Relaxed structures from a DFT study of OH adsorbed on GaAs(110), with one OH on each top Ga and one H on each top As

They can include metastable forms and reference structures, such as a clean host or a free molecule. Learned potentials proposed many of the starting structures, and made any amorphous part.

A slab (As30Ga30H25O13, net moment 1 μB), relaxed in r2SCAN+rVV10 with the first 42 atoms held:
98
Lattice="11.9803 0 0 0 11.2952 0 0 0 29" pbc="T T F"
H 0.693 4.458 5.005
H 4.683 4.457 5.003
H 8.671 4.458 5
H 0.688 10.106 5.002
H 4.677 10.106 5
H 8.676 10.107 5.001
O 3.862 4.509 5.504
O 7.853 4.507 5.505
O 11.853 4.505 5.507
O 3.858 10.156 5.505
O 7.857 10.155 5.505
O 11.848 10.156 5.504
H 2.028 2.266 5.864
H 6.022 2.264 5.863
H 10.014 2.266 5.864
H 2.027 7.912 5.863
H 6.022 7.912 5.863
H 10.016 7.911 5.863
Ga 0.007 5.607 6.942
Ga 4 5.609 6.94
Ga 7.993 5.608 6.941
Ga 0.006 11.257 6.94
Ga 3.999 11.257 6.94
Ga 7.994 11.256 6.94
As 2.003 1.36 7.065
As 5.997 1.359 7.064
As 9.991 1.36 7.066
As 2.004 7.007 7.065
As 5.997 7.007 7.065
As 9.991 7.006 7.065
Ga 1.995 2.848 9.015
Ga 5.989 2.847 9.014
Ga 9.982 2.848 9.015
As 0 4.254 8.992
As 3.993 4.253 8.988
As 7.986 4.253 8.988
Ga 1.995 8.495 9.015
Ga 5.989 8.495 9.014
Ga 9.983 8.493 9.014
As -0.001 9.901 8.988
As 3.993 9.901 8.988
As 7.987 9.9 8.988
As 1.998 1.404 10.993
As 5.981 1.405 10.984
As 9.979 1.401 10.984
Ga 0.003 5.641 10.999
Ga 3.982 5.672 10.97
Ga 7.997 5.675 10.977
As 1.988 7.072 10.988
As 5.985 7.073 10.998
As 9.999 7.073 10.991
Ga 0.003 11.287 10.996
Ga 3.985 11.274 11.048
Ga 7.978 11.294 10.984
Ga 5.995 2.93 12.877
Ga 2.024 2.831 12.968
Ga 9.976 2.825 12.959
As 0 4.21 12.982
As 3.986 4.276 12.955
As 8.019 4.287 12.982
Ga 1.987 8.457 12.996
Ga 5.982 8.46 13.013
Ga 10.002 8.521 12.958
As 0.019 9.914 13.008
As 7.976 9.879 12.971
As 3.991 9.877 13.116
Ga 7.962 0.011 14.939
As 9.989 1.348 14.92
As 2.028 1.377 14.942
As 6.098 1.559 14.89
As 1.949 6.919 14.909
As 9.991 7.04 14.893
Ga 3.957 5.565 15.04
Ga 11.924 5.56 15.018
As 5.979 6.947 14.952
Ga 8.025 5.616 15.057
Ga 0.012 11.281 15.066
Ga 3.654 10.895 15.363
H 6.461 2.518 15.997
H 2.01 2.28 16.146
H 9.953 2.264 16.112
H 1.976 7.833 16.1
H 10.06 7.929 16.105
H 5.993 7.86 16.15
O 7.558 10.199 16.353
O 5.051 0.116 16.468
O 3.755 4.477 16.474
O 8.045 4.521 16.5
O 11.635 4.488 16.458
O 2.754 9.731 16.477
O 11.886 10.194 16.499
H 5.818 10.802 16.558
H 0.815 9.919 16.709
H 4.587 4.181 16.857
H 8.93 4.472 16.882
H 0.444 4.361 16.995
H 8.181 10.244 17.085
H 3.178 9.784 17.341

A slab (As30Ga30H25O13, net moment 1 μB), relaxed in r2SCAN+rVV10 with the first 42 atoms held:
98
Lattice="11.9803 0 0 0 11.2952 0 0 0 29" pbc="T T F"
H 0.693 4.458 5.005
H 4.683 4.457 5.003
H 8.671 4.458 5
H 0.688 10.106 5.002
H 4.677 10.106 5
H 8.676 10.107 5.001
O 3.862 4.509 5.504
O 7.853 4.507 5.505
O 11.853 4.505 5.507
O 3.858 10.156 5.505
O 7.857 10.155 5.505
O 11.848 10.156 5.504
H 2.028 2.266 5.864
H 6.022 2.264 5.863
H 10.014 2.266 5.864
H 2.027 7.912 5.863
H 6.022 7.912 5.863
H 10.016 7.911 5.863
Ga 0.007 5.607 6.942
Ga 4 5.609 6.94
Ga 7.993 5.608 6.941
Ga 0.006 11.257 6.94
Ga 3.999 11.257 6.94
Ga 7.994 11.256 6.94
As 2.003 1.36 7.065
As 5.997 1.359 7.064
As 9.991 1.36 7.066
As 2.004 7.007 7.065
As 5.997 7.007 7.065
As 9.991 7.006 7.065
Ga 1.995 2.848 9.015
Ga 5.989 2.847 9.014
Ga 9.982 2.848 9.015
As 0 4.254 8.992
As 3.993 4.253 8.988
As 7.986 4.253 8.988
Ga 1.995 8.495 9.015
Ga 5.989 8.495 9.014
Ga 9.983 8.493 9.014
As -0.001 9.901 8.988
As 3.993 9.901 8.988
As 7.987 9.9 8.988
Ga 11.979 0.014 10.988
As 2.022 1.403 10.974
As 5.973 1.405 10.981
As 9.976 1.424 10.995
Ga 7.979 5.645 11.001
Ga 4 5.654 10.993
Ga 11.979 5.658 10.999
As 2.005 7.087 10.996
As 5.985 7.085 11.006
As 9.979 7.072 10.995
Ga 7.976 11.286 11.005
Ga 4.006 11.204 11.069
Ga 2 2.858 12.927
Ga 2.102 8.623 12.913
Ga 5.971 2.792 12.988
Ga 9.997 2.816 13.008
As 7.981 4.217 12.98
As 4.002 4.26 12.996
As 11.977 4.27 12.996
Ga 5.868 8.532 12.994
Ga 9.993 8.482 12.995
As 0.009 9.907 12.968
As 7.958 9.853 12.98
As 4.007 10.095 13.213
As 2.014 7.131 14.818
As 10.001 1.284 14.928
As 5.961 6.969 14.921
As 10.005 6.982 14.937
As 6.037 1.457 15.038
As 1.911 1.589 14.982
Ga 7.987 5.58 15.005
Ga 0.09 5.653 15.049
Ga 0.107 11.247 15.023
Ga 7.952 11.204 15.007
Ga 3.9 5.609 15.07
H 6.598 2.53 15.947
H 1.288 2.652 15.862
H 9.975 2.211 16.116
H 6.015 7.869 16.129
H 9.974 7.906 16.125
H 2.017 7.988 16.054
Ga 3.927 0.988 16.238
O 8.009 4.348 16.337
O 7.926 9.987 16.357
O 0.329 4.627 16.514
O 3.361 4.713 16.534
O 0.258 10.16 16.457
H 1.274 4.659 16.748
H 3.826 3.909 16.844
H 1.164 10.214 16.797
O 3.462 10.621 16.816
H 8.101 4.718 17.22
H 8.355 10.301 17.158
H 4.098 10.24 17.429
O 4.189 2.25 17.547
H 3.572 2.155 18.279

A slab (As30Ga30H25O13, net moment 1 μB), relaxed in r2SCAN+rVV10 with the first 42 atoms held:
98
Lattice="11.9803 0 0 0 11.2952 0 0 0 29" pbc="T T F"
H 0.693 4.458 5.005
H 4.683 4.457 5.003
H 8.671 4.458 5
H 0.688 10.106 5.002
H 4.677 10.106 5
H 8.676 10.107 5.001
O 3.862 4.509 5.504
O 7.853 4.507 5.505
O 11.853 4.505 5.507
O 3.858 10.156 5.505
O 7.857 10.155 5.505
O 11.848 10.156 5.504
H 2.028 2.266 5.864
H 6.022 2.264 5.863
H 10.014 2.266 5.864
H 2.027 7.912 5.863
H 6.022 7.912 5.863
H 10.016 7.911 5.863
Ga 0.007 5.607 6.942
Ga 4 5.609 6.94
Ga 7.993 5.608 6.941
Ga 0.006 11.257 6.94
Ga 3.999 11.257 6.94
Ga 7.994 11.256 6.94
As 2.003 1.36 7.065
As 5.997 1.359 7.064
As 9.991 1.36 7.066
As 2.004 7.007 7.065
As 5.997 7.007 7.065
As 9.991 7.006 7.065
Ga 1.995 2.848 9.015
Ga 5.989 2.847 9.014
Ga 9.982 2.848 9.015
As 0 4.254 8.992
As 3.993 4.253 8.988
As 7.986 4.253 8.988
Ga 1.995 8.495 9.015
Ga 5.989 8.495 9.014
Ga 9.983 8.493 9.014
As -0.001 9.901 8.988
As 3.993 9.901 8.988
As 7.987 9.9 8.988
As 1.996 1.407 10.99
As 5.992 1.405 10.98
As 9.981 1.4 10.98
Ga 3.996 5.673 10.967
Ga 7.99 5.657 10.997
Ga 11.97 5.663 10.98
As 1.991 7.064 10.991
As 5.993 7.079 10.994
As 9.983 7.085 11.005
Ga 0.004 11.281 11.025
Ga 3.99 11.287 11.014
Ga 7.987 11.287 10.989
Ga 2.004 2.876 12.932
As 11.944 4.217 12.936
As 4.015 4.255 12.932
Ga 5.997 2.834 12.953
Ga 9.955 2.794 12.976
As 7.988 4.261 12.999
Ga 1.997 8.452 13.005
Ga 5.971 8.509 12.978
Ga 10 8.512 12.998
As 3.971 9.902 13.041
As 7.984 9.899 13
As 0.028 9.906 13.069
As 10.037 1.331 14.912
As 5.898 1.4 14.893
As 1.996 6.856 14.896
As 5.97 7.013 14.908
As 9.998 6.981 14.913
Ga 7.931 0.03 14.994
As 2.038 1.552 14.965
Ga 4.034 5.529 15.013
Ga 11.958 5.503 14.992
Ga 7.964 5.623 15.054
Ga 0.363 10.996 15.285
Ga 3.728 10.965 15.274
O 2.038 10.044 15.75
H 9.897 2.34 16.03
H 6.091 2.385 16.02
H 2.061 2.536 16.103
H 5.91 7.904 16.12
H 10.089 7.863 16.135
H 1.98 7.642 16.172
O 4.021 4.428 16.448
O 11.764 4.354 16.384
O 7.753 4.607 16.537
H 8.168 9.521 16.541
O 7.664 10.34 16.507
O 4.591 10.173 16.643
H 2.043 9.74 16.666
O 11.498 10.243 16.703
H 5.546 10.326 16.692
H 8.59 4.319 16.915
H 4.872 4.418 16.901
H 10.678 10.682 16.947
H 0.374 4.546 17.119

A slab (As30Ga30H25O13, net moment 1 μB), relaxed in r2SCAN+rVV10 with the first 42 atoms held:
98
Lattice="11.9803 0 0 0 11.2952 0 0 0 29" pbc="T T F"
H 0.693 4.458 5.005
H 4.683 4.457 5.003
H 8.671 4.458 5
H 0.688 10.106 5.002
H 4.677 10.106 5
H 8.676 10.107 5.001
O 3.862 4.509 5.504
O 7.853 4.507 5.505
O 11.853 4.505 5.507
O 3.858 10.156 5.505
O 7.857 10.155 5.505
O 11.848 10.156 5.504
H 2.028 2.266 5.864
H 6.022 2.264 5.863
H 10.014 2.266 5.864
H 2.027 7.912 5.863
H 6.022 7.912 5.863
H 10.016 7.911 5.863
Ga 0.007 5.607 6.942
Ga 4 5.609 6.94
Ga 7.993 5.608 6.941
Ga 0.006 11.257 6.94
Ga 3.999 11.257 6.94
Ga 7.994 11.256 6.94
As 2.003 1.36 7.065
As 5.997 1.359 7.064
As 9.991 1.36 7.066
As 2.004 7.007 7.065
As 5.997 7.007 7.065
As 9.991 7.006 7.065
Ga 1.995 2.848 9.015
Ga 5.989 2.847 9.014
Ga 9.982 2.848 9.015
As 0 4.254 8.992
As 3.993 4.253 8.988
As 7.986 4.253 8.988
Ga 1.995 8.495 9.015
Ga 5.989 8.495 9.014
Ga 9.983 8.493 9.014
As -0.001 9.901 8.988
As 3.993 9.901 8.988
As 7.987 9.9 8.988
Ga 7.987 0.002 10.993
As 1.996 1.413 10.998
As 5.987 1.415 10.986
As 9.987 1.412 10.994
Ga 0.003 5.64 11.005
Ga 3.979 5.655 10.989
Ga 7.994 5.663 10.983
As 1.99 7.067 10.996
As 5.986 7.062 10.992
As 9.991 7.067 10.993
Ga 0.003 11.289 10.999
Ga 3.988 11.291 10.998
Ga 5.993 2.902 12.92
Ga 1.996 2.808 13.005
Ga 9.972 2.834 12.98
As 0.004 4.228 13.006
As 3.969 4.257 12.988
As 8 4.274 12.983
Ga 1.989 8.466 13.013
Ga 5.99 8.495 12.97
Ga 9.99 8.501 12.971
As 0.008 9.899 13.007
As 3.988 9.89 13.005
As 7.987 9.901 12.998
As 9.967 1.349 14.937
As 6.002 1.446 14.857
As 1.997 6.979 14.948
As 5.991 7.001 14.912
As 9.989 7.012 14.914
Ga 4.061 0.004 15.012
As 1.992 1.301 14.967
Ga 7.991 5.616 15.041
Ga 7.939 11.286 15.027
Ga 3.992 5.604 15.055
Ga 11.979 5.605 15.053
Ga 11.935 11.214 15.089
H 6.018 2.322 16.079
H 9.987 2.26 16.134
H 6.017 7.904 16.114
H 10.033 7.923 16.111
H 2.046 2.225 16.155
O 3.945 4.465 16.467
O 7.854 4.526 16.485
O 11.753 4.497 16.476
O 7.552 10.248 16.474
O 11.665 10.155 16.514
O 4.27 10.26 16.507
H 0.505 9.727 16.82
H 5.203 10.183 16.753
H 4.785 4.437 16.937
H 8.697 4.423 16.938
H 0.579 4.383 16.988
H 8.328 10.002 16.989
H 2.985 9.358 17.059
O 2.122 8.898 17.226
H 2.207 8.473 18.083

A slab (As30Ga30H25O13, net moment 1 μB), relaxed in r2SCAN+rVV10 with the first 42 atoms held:
98
Lattice="11.9803 0 0 0 11.2952 0 0 0 29" pbc="T T F"
H 0.693 4.458 5.005
H 4.683 4.457 5.003
H 8.671 4.458 5
H 0.688 10.106 5.002
H 4.677 10.106 5
H 8.676 10.107 5.001
O 3.862 4.509 5.504
O 7.853 4.507 5.505
O 11.853 4.505 5.507
O 3.858 10.156 5.505
O 7.857 10.155 5.505
O 11.848 10.156 5.504
H 2.028 2.266 5.864
H 6.022 2.264 5.863
H 10.014 2.266 5.864
H 2.027 7.912 5.863
H 6.022 7.912 5.863
H 10.016 7.911 5.863
Ga 0.007 5.607 6.942
Ga 4 5.609 6.94
Ga 7.993 5.608 6.941
Ga 0.006 11.257 6.94
Ga 3.999 11.257 6.94
Ga 7.994 11.256 6.94
As 2.003 1.36 7.065
As 5.997 1.359 7.064
As 9.991 1.36 7.066
As 2.004 7.007 7.065
As 5.997 7.007 7.065
As 9.991 7.006 7.065
Ga 1.995 2.848 9.015
Ga 5.989 2.847 9.014
Ga 9.982 2.848 9.015
As 0 4.254 8.992
As 3.993 4.253 8.988
As 7.986 4.253 8.988
Ga 1.995 8.495 9.015
Ga 5.989 8.495 9.014
Ga 9.983 8.493 9.014
As -0.001 9.901 8.988
As 3.993 9.901 8.988
As 7.987 9.9 8.988
Ga 0 0.003 10.994
As 2 1.412 10.994
As 5.989 1.413 10.997
As 9.98 1.415 10.986
Ga 3.996 5.638 11.002
Ga 0.007 5.664 10.985
Ga 7.972 5.655 10.989
As 2.005 7.068 10.993
As 5.983 7.067 10.995
As 9.979 7.062 10.993
Ga 3.997 11.289 10.998
Ga 7.982 11.29 10.998
Ga 9.986 2.902 12.921
Ga 1.985 2.834 12.98
Ga 5.989 2.809 13.004
As 3.997 4.229 13.004
As 0.014 4.274 12.984
As 7.962 4.257 12.988
Ga 2.004 8.501 12.97
Ga 5.983 8.466 13.012
Ga 9.983 8.495 12.971
As 0 9.901 12.999
As 4.002 9.899 13.007
As 7.981 9.89 13.005
As 1.98 1.349 14.937
As 9.996 1.447 14.857
As 2.001 7.013 14.913
As 5.989 6.978 14.948
As 9.984 7 14.913
Ga 8.054 0.006 15.012
As 5.984 1.302 14.966
Ga 0.005 5.616 15.042
Ga 11.932 11.286 15.027
Ga 3.99 5.606 15.052
Ga 7.985 5.604 15.056
Ga 3.948 11.214 15.089
H 2.001 2.261 16.133
H 10.011 2.322 16.079
H 2.047 7.925 16.111
H 10.01 7.902 16.116
H 6.039 2.225 16.154
O 3.761 4.498 16.474
O 7.933 4.465 16.467
O 11.852 4.526 16.486
O 3.678 10.154 16.513
O 11.545 10.249 16.475
O 8.262 10.262 16.507
H 4.499 9.727 16.82
H 9.194 10.183 16.754
H 0.716 4.423 16.938
H 8.771 4.438 16.941
H 4.567 4.382 16.987
H 0.341 10.002 16.988
H 6.976 9.36 17.058
O 6.114 8.9 17.228
H 6.199 8.478 18.086
